Simulation summary

V2CN (P3m1), on the lattice of Ta2CN by PBEsol => mean density of states in a window of roughly ±0.2 eV centred on EF 1.034 states/eV per atom, mean Fermi speed 1.863 10⁵ m/s, near-EF spin polarization 3.33 %, largest on-site spin moment 1.040 μB
YTi3 (Cmcm), on the lattice of ScTi3 by rev-vdW-DF2 => mean density of states in a window of roughly ±0.2 eV centred on EF 0.971 states/eV per atom
CaRhZn2 (R3m) by r²SCAN+SOC => mean density of states in a window of roughly ±0.2 eV centred on EF 0.471 states/eV per atom, mean Fermi speed 4.720 10⁵ m/s
BaZn2GeAs (I4mm) by PBEsol => mean density of states in a window of roughly ±0.2 eV centred on EF 0.359 states/eV per atom, Drude plasma energy ħω_p averaged over directions 3.908 eV, Drude ħω_p (ab-plane component) 3.078 eV, free-carrier plasma energy in the c direction 5.184 eV, ⟨ρλ⟩ (orientational average) 21.56 10⁻¹⁶ Ω m², basal-plane ρλ 30.30 10⁻¹⁶ Ω m²
CoAu (P4/nmm) by OFR2 => mean density of states in a window of roughly ±0.2 eV centred on EF 0.759 states/eV per atom, mean Fermi speed 3.577 10⁵ m/s, near-EF spin polarization -65.41 %, largest on-site spin moment 1.765 μB
W3Sn (Pm-3n) by WC => mean density of states in a window of roughly ±0.2 eV centred on EF 0.496 states/eV per atom
TiBiS2 (P-6m2), at the lattice parameters of TiBiSe2 by LDA (VWN) => mean density of states in a window of roughly ±0.2 eV centred on EF 0.679 states/eV per atom, mean Fermi speed 3.974 10⁵ m/s, near-EF spin polarization -0.31 %, largest on-site spin moment 0.463 μB
Mg3ZrAg4 (P4/mmm) by r²SCAN+D3(BJ)-ATM => mean density of states in a window of roughly ±0.2 eV centred on EF 0.491 states/eV per atom
Zr8CN (Fm-3m) by OFR2 => mean density of states in a window of roughly ±0.2 eV centred on EF 0.988 states/eV per atom
Cu2HgSnSe2Te2 (Fmm2), ε_[010] = +1%, uniaxial by optB86b-vdW => mean density of states in a window of roughly ±0.2 eV centred on EF 0.112 states/eV per atom
HfZrC (Pmn21) by optB86b-vdW => mean density of states in a window of roughly ±0.2 eV centred on EF 0.679 states/eV per atom
Sc4Sb3Se (Pm-3m), at the lattice parameters of Sc4As3Se by HSE06 => mean density of states in a window of roughly ±0.2 eV centred on EF 0.221 states/eV per atom
IrSnSe4 (C2/m), under biaxial strain of +0.8% in the (100) plane by r²SCAN+D3(BJ) => mean density of states in a window of roughly ±0.2 eV centred on EF 0.626 states/eV per atom, energy difference ΔE with respect to the unstrained lattice 1.401 meV/atom, direction-averaged in-plane stress σip (positive for tension) 1.247 GPa
ZrMo2C (Cmmm), at the lattice parameters of ZrTa2C by vdW-DF-cx => mean density of states in a window of roughly ±0.2 eV centred on EF 0.965 states/eV per atom, mean Fermi speed 3.037 10⁵ m/s
ThSi2-type yttrium disilicide, ε_[100] = -1.5%, uniaxial by MVS => mean density of states in a window of roughly ±0.2 eV centred on EF 0.361 states/eV per atom
Mo3Ru (P4/mmm) by revTPSS => mean density of states in a window of roughly ±0.2 eV centred on EF 1.177 states/eV per atom, mean Fermi speed 3.487 10⁵ m/s